monoclinic ordered Ta0.5Nb0.5As0.5Sb0.5 (Cm, monoclinic) by PET-MAD-S 1.6 (machine-learned potential) → volume per atom 19.3 Å³/atom